a-InGaZnO₄, O atom (bonded to 2 Ga and 1 Zn; 3.91 Å from the defect) at an O vacancy holding two H (charge +2; as one H on metal and a hydroxyl; the missing O was bonded to 2 In and 1 Ga; nearest metals Ga at 1.8 Å, In at 2.1 Å, In at 3.0 Å, Ga at 3.7 Å and Ga at 3.7 Å)
functional: DFT (r2SCAN)
remark: not checked against measurements; a learned potential made the glass; without the cell's charged background, about 0.2 eV higher per unit of positive charge; with the core hole its sign may differ
O 1s binding energy shift in the initial-state approximation, relative to the O mean in the pristine film: -0.14 eV
initial-state O 1s core-level binding energy shift relative to the same atom in the defect-free structure: 0.10 eV